Computed values

Compound  Symmetry  System  Theory  Result
SrSiF  R-3m  -  HSE06  formation energy -2.2 eV/atom
Ni2PdMoGe2  P4mm  +1.8% shear, axes [110] and [001]  r2SCAN  mean distance to the nearest neighbour 2.420 Å; shortest distance from Ge to its first shell of neighbours 2.370 Å; longest distance from Ge to its first shell of neighbours 2.642 Å
cubic HfPbO3  -  -  MACE-MPA-0 (machine-learned potential)  formation energy -2.7 eV/atom
W2ZrNbC4  Imma  Imma-ordered, unlike-pair fraction 46%  MACE-MPA-0 (machine-learned potential)  volume 11 Å³/atom